With DFT-PBEsol, we obtain for B1 zirconium(III) nitride an electronic DOS in a window of about ±0.2 eV centered on the Fermi energy of 0.335 states/eV per atom and a ⟨vF⟩ of 10.17 10⁵ m/s.